Calculated properties

1. Pd2AuIn [P4/mmm]: PBEsol+DMFT highest long-lived on-site d-electron moment in the paramagnetic (PM) phase 0.003 μ_B, largest equal-time local magnetic moment of any d shell 0.666 μ_B, QP mass enhancement 1.015